DFT results

1. BeSiN2 (space group #26): DFT-r2SCAN hole self-trapping energy 0.12 eV, depth of the hole polaron level 0.84 eV
2. wurtzite-stannite Cu2MgSiSe4: DFT-r2SCAN (remark: no self-trapped carrier was found) hole self-trapping energy 0.00 eV
3. Li2O2 (space group P-62m): DFT-r2SCAN hole self-trapping energy 0.84 eV, depth of the hole polaron level 2.64 eV
4. BaB4O7 (space group #31): DFT-r2SCAN hole self-trapping energy 0.90 eV, depth of the hole polaron level 2.34 eV
5. CuMg(SO4)F (space group P-1): DFT-r2SCAN hole self-trapping energy 1.25 eV, depth of the hole polaron level 2.67 eV
6. KMgTeCl (space group P21/c): r2SCAN+rVV10 hole self-trapping energy 0.50 eV, depth of the hole polaron level 1.33 eV
7. CaTa2O6 (space group #26): DFT-r2SCAN hole self-trapping energy 0.75 eV, depth of the hole polaron level 1.96 eV
8. Sr3(AsO4)2 (space group R-3m): DFT-r2SCAN hole self-trapping energy 1.14 eV, depth of the hole polaron level 2.97 eV, energy level above the VBM of a hole self-trapped on O 2.97 eV
9. CaMg26O27 (space group #225): r2SCAN+rVV10 hole self-trapping energy 0.54 eV, depth of the hole polaron level 1.53 eV
10. beta-MgMoO4 (space group #12): DFT-r2SCAN hole self-trapping energy 0.76 eV, depth of the hole polaron level 2.32 eV
11. Ca7AgGe7(PF6)F42 (space group R3): DFT-r2SCAN hole self-trapping energy 1.24 eV, depth of the hole polaron level 2.57 eV
12. BeScB3O7 (space group C2221): DFT-r2SCAN hole self-trapping energy 0.67 eV, depth of the hole polaron level 1.95 eV